Computed values

[transition-state theory on r²SCAN+rVV10] amorphous GeS2 network, one triplet O2 molecule (remark: not checked against measurements; a learned potential made the glass; the search can miss sites where the gas takes an electron or reacts; uncertain by an order of magnitude or more; a real film may be far more permeable; in some cells one of the path's saddles is unconfirmed, so the barrier may be too low, or the top is approximate, as no saddle converged): median log10 gas permeability over 5 cells (mol·m⁻¹·s⁻¹·Pa⁻¹, dilute limit, 25 °C) = -20.3, median log10 gas permeability over 5 cells (mol·m⁻¹·s⁻¹·Pa⁻¹, dilute limit, 200 °C) = -18.2, median log10 gas permeability over 5 cells (mol·m⁻¹·s⁻¹·Pa⁻¹, dilute limit, 400 °C) = -17.1
[transition-state theory on r²SCAN+rVV10] amorphous Hf2Si2O5N2 network, one H2 molecule, at one cell's bottleneck, in a ring of 3 Hf, 2 Si, 1 N and 4 O atoms, centred 1.57 Å from the nearest atom of the undisturbed glass, closest contact H to O 1.69 Å (remark: not checked against measurements; a learned potential made the glass; bonds of the glass change; uncertain by an order of magnitude or more; a real film may be far more permeable): log10 permeability coefficient (mol m⁻¹ s⁻¹ Pa⁻¹) for that cell at 25 °C, dilute gas = -44.0, log10 permeability coefficient (mol m⁻¹ s⁻¹ Pa⁻¹) for that cell at 200 °C, dilute gas = -32.7, log10 permeability coefficient (mol m⁻¹ s⁻¹ Pa⁻¹) for that cell at 400 °C, dilute gas = -27.0, log10 permeability coefficient (mol m⁻¹ s⁻¹ Pa⁻¹) for that cell at 900 °C, dilute gas = -21.2
[transition-state theory on r²SCAN+rVV10] amorphous Al2SiO5, one Ne atom, at one cell's bottleneck, in a ring of 4 Al, 2 Si and 6 O atoms, centred 1.86 Å from the nearest atom of the undisturbed glass, closest contact Ne to O 2.25 Å (remark: not checked against measurements; a learned potential made the glass; uncertain by an order of magnitude or more; a real film may be far more permeable): log10 permeability coefficient (mol m⁻¹ s⁻¹ Pa⁻¹) for that cell at 25 °C, dilute gas = -41.6, log10 permeability coefficient (mol m⁻¹ s⁻¹ Pa⁻¹) for that cell at 200 °C, dilute gas = -31.4, log10 permeability coefficient (mol m⁻¹ s⁻¹ Pa⁻¹) for that cell at 400 °C, dilute gas = -26.2, log10 permeability coefficient (mol m⁻¹ s⁻¹ Pa⁻¹) for that cell at 900 °C, dilute gas = -21.0
[transition-state theory on r²SCAN+rVV10] organosilicate glass (SiCOH) with CH3/Si = 1 (Si22C22O33H66 model), one NO molecule, at one cell's bottleneck, centred 1.91 Å from the nearest atom of the undisturbed glass, closest contact O to H 2.50 Å (remark: not checked against measurements; the glass is a bond-switching model; the search can miss sites where the gas takes an electron or reacts; the top is approximate, as no saddle converged; uncertain by an order of magnitude or more; a real film may be far more permeable): log10 permeability coefficient (mol m⁻¹ s⁻¹ Pa⁻¹) for that cell at 25 °C, dilute gas = -15.1, log10 permeability coefficient (mol m⁻¹ s⁻¹ Pa⁻¹) for that cell at 200 °C, dilute gas = -14.9, log10 permeability coefficient (mol m⁻¹ s⁻¹ Pa⁻¹) for that cell at 400 °C, dilute gas = -14.7